Calculated properties

adsorbate-free, TiO2-terminated (001) slab of tetragonal SrTiO3, etch step Br2(g) → Br (on 1 O) + Br (on 1 Ti) (Br2 breaking its Br-Br bond), 1.21 nm² supercell by r2SCAN+rVV10 => Bader charge on the reacting Ti atom in the transition state 2.29 e, Bader charge on the reacting O atom in the transition state -1.23 e
pristine Mo(110), band of the C-C stretch of CH bonded to two C and Mo (mixed with the bend of CH bonded to two C and Mo; the highest in wavenumber of 3 such; one mode per cell) at the reacting site after the step C5H5* → C5H4* + H* (earlier: Cp is adsorbed alone), 1.1 nm² surface cell by PBEsol (remark: not checked against measurements; the product may have lower forms) => surface-normal component of the infrared intensity per cell 0.0 km/mol
dissociation of adsorbed H2O into adsorbed OH and H on the Ir(111) surface precovered with 1.9 MeCp ligands per nm², supercell area of 1.61 nm² by r2SCAN+rVV10//rev-vdW-DF2 (remark: not checked against measurements) => reaction energy for separately adsorbed reactants and products -0.02 eV
vacancy-compensated Lu-doped Pca2₁ HfO2, Lu on 6.25% of cation sites and vacancies on 1.56% of O sites, epitaxially strained to the (111) plane of the polar phase at +2% biaxial strain, in its own lowest-energy orientation, single Hf30Lu2O63 SQS by r2SCAN (remark: not checked against measurements) => shortest pseudocubic lattice parameter 5.083 Å, intermediate pseudocubic lattice parameter 5.117 Å, longest pseudocubic axis 5.299 Å
6-fold site of α-AlF3(01-12), ligand transfer F* + Sn(acac)2 → acac* + SnF(acac), which hands acac to a top Al atom (originally bonded to 6 F), 1.92 nm² supercell by r2SCAN+rVV10 (remark: the saddle may be that of another motion) => zero-point correction to the activation barrier (from an intermediate) -0.03 eV, ZPVE correction to the saddle-point energy relative to isolated reactants 0.01 eV
As-doped wurtzite GaN (4.17% anion substitution), σ = 0, Ga48N46As2 supercell by r2SCAN+rVV10 (remark: not checked against measurements) => a-axis lattice parameter 3.210 Å, c-axis length 5.227 Å
m-hafnium oxide, Nb_{Hf}–F_{O} center, charge 0, spin 1, on the O site with 3 Hf at a mean 2.08 Å, about C1 symmetry, nucleus: Nb with 6 O at 2.09 to 2.27 Å and 1 F at 2.22 Å, part of the defect and with the most spin by HSE06 (remark: transition-metal guests' couplings missed their lab check; much of the isotropic part may be the PAW potential's error; the PAW potential put a test molecule's isotropic part far off; the orbital term is left out, and may be large) => ⁹³Nb isotropic hyperfine coupling constant -278 MHz
polar o-phase (Pca21) HfO2(001) with NiSi2(110) top and bottom contacts shorted together, 8 cation planes thick, fluorite-type NiSi2 strained to fit the film, abrupt single-domain model, polarization counted from cubic fluorite, polarized from bottom to top, with one O moved from the film's outermost layer into the electrode at the bottom interface, one per 79 Å², neutral cell by r2SCAN+rVV10 (remark: this method missed its lab check) => E(O moved into electrode) − E(O on its original site) 2.71 eV